Computed values

Calculations on the wet-etch reaction in which aqueous F⁻ breaks the Si-Si bond of silicon modeled as a Si(SiH₃)(OH)₂-SiH₃ cluster (3 extra explicit H2O, [etchant] = 1 M, associative pathway) with ωB97M-V/SMD//B3LYP-D4 (remark: this method missed its lab check) yield a relative electronic energy of the product complex (separated reactants set to zero) of -148.2 kJ mol⁻¹.

Calculations on the aqueous cleavage of the Si-Si bond of SiH(OH)-SiH2 in the ring SiH(OH)(SiH2)3 (a cluster model of amorphous silicon) by OH⁻ (3 extra explicit H2O, [etchant] = 1 M, associative pathway) with ωB97M-V/SMD//B3LYP-D4 (remark: this method missed its lab check) yield a relative electronic energy of the product complex (separated reactants set to zero) of -214.2 kJ mol⁻¹.

Calculations on the aqueous cleavage of the Sn-O bond of Sn(OH)3-OSn(OH)2CH3 (a cluster model of a tin-oxo resist) by HF (3 further explicit waters, etchant at 1 mol/L, a path on which the metal first binds the new group) with ωB97M-V/SMD//B3LYP-D4 (remark: this method missed its lab check; includes the metal's uptake of water; the metal may hold too few waters; forms with a further bridge, which can be much lower, were left out) yield a relative electronic energy of the product complex (separated reactants set to zero) of -112.3 kJ mol⁻¹.

With ωB97M-V/SMD//B3LYP-D4, we obtain for the aqueous cleavage of the Ge-O bond of Ge(OH)3-OGe(OH)3 (a cluster model of GeO2) by two HF (3 further explicit waters, etchant at 1 mol/L, its parts already together, associative path) (remark: this method missed its lab check) a relative electronic energy of the product complex (separated reactants set to zero) of -90.1 kJ mol⁻¹.